{"formula": "rhombohedral CoS", "sg": "R3m", "xc": "DFT (r2SCAN)", "highest magnetic moment on any atom [μ_B]": 0.59, "magnetisation μ0M [T]": 0.00, "abs(P(EF)) [%]": 0.00, "energy gain of the FM state over the most stable alternative spin configuration [meV per magnetic atom]": -6}
{"formula": "orthorhombic GdSeI", "sg": "Pmmn", "xc": "r2SCAN+rVV10", "highest magnetic moment on any atom [μ_B]": 6.99, "magnetisation μ0M [T]": 0.00, "energy gain of the FM state over the most stable alternative spin configuration [meV per magnetic atom]": -4}
{"formula": "tetragonal Ta4FeRu2", "sg": "I4/mmm", "xc": "DFT (r2SCAN)", "remark": "the magnetic order is undecided", "highest magnetic moment on any atom [μ_B]": 1.78, "magnetisation μ0M [T]": 0.11, "abs(P(EF)) [%]": 12, "energy gain of the FM state over the most stable alternative spin configuration [meV per magnetic atom]": 4}
{"formula": "cubic FeNiIn", "sg": "F-43m", "xc": "DFT (r2SCAN)", "highest magnetic moment on any atom [μ_B]": 3.09, "magnetisation μ0M [T]": 0.71, "abs(P(EF)) [%]": 66, "energy gain of the FM state over the most stable alternative spin configuration [meV per magnetic atom]": 188}
{"formula": "CsNb7W2Si18N36", "sg": "P-6m2", "xc": "DFT (r2SCAN)", "highest magnetic moment on any atom [μ_B]": 0.30, "magnetisation μ0M [T]": 0.00}
{"formula": "tetragonal YMnSi", "sg": "P4/nmm", "xc": "SCAN", "highest magnetic moment on any atom [μ_B]": 3.53, "magnetisation μ0M [T]": 0.00, "abs(P(EF)) [%]": 0.00, "energy gain of the FM state over the most stable alternative spin configuration [meV per magnetic atom]": -199}
{"formula": "orthorhombic Tm2YCo", "sg": "Pnma", "xc": "DFT (r2SCAN)", "remark": "4f moments left out; the magnetic order is undecided", "highest magnetic moment on any atom [μ_B]": 0.43, "magnetisation μ0M [T]": 0.00, "abs(P(EF)) [%]": 0.00, "energy gain of the FM state over the most stable alternative spin configuration [meV per magnetic atom]": -1}
{"formula": "monoclinic Fe2Ga(AsO4)3", "sg": "C2", "xc": "hybrid DFT (HSE06)", "highest magnetic moment on any atom [μ_B]": 3.87, "magnetisation μ0M [T]": 0.00, "energy gain of the FM state over the most stable alternative spin configuration [meV per magnetic atom]": -7}